Calculated properties

## GePbTi<sub>4</sub> (#187)
RPA@r2SCAN results
energy of mixing ΔE<sub>mix</sub> (reference states: Ti<sub>2</sub>Ge and Ti<sub>2</sub>Pb, both in space group P63/mmc): 60.39 meV/atom